crystal, symmetry, system, functional, remark, result, lab value
rock-salt CdO, -, "(001) slab, 12.0 Å thin film", GGA-PBEsol, -, theoretical energy gap 0.00 eV, "bulk CdO (Fm-3m): optical gap = 2.1 eV (mostly optical data, may exceed electronic gap)"
trigonal Ag5Pb2O6, No. 162, "neutral Pb antisite on the Ag site (6-fold site), 26-atom simulation cell, with respect to the elemental phases", SCAN, doubtful: it includes the strain energy of another functional's geometry, ΔEf -0.08 eV, -
monoclinic ZrScAg3Hg3, No. 6, -, r²SCAN, -, E_form -0.17 eV/atom, -
tetragonal TiNbRu2, No. 123, "Ag-for-Ti substitution, biaxial ε∥ = +1% on (001), 12.5% Ag", GGA-PBEsol, doubtful, density of electronic states g(E) within roughly 0.4 eV on either side of the Fermi level 0.676 states/eV per atom, -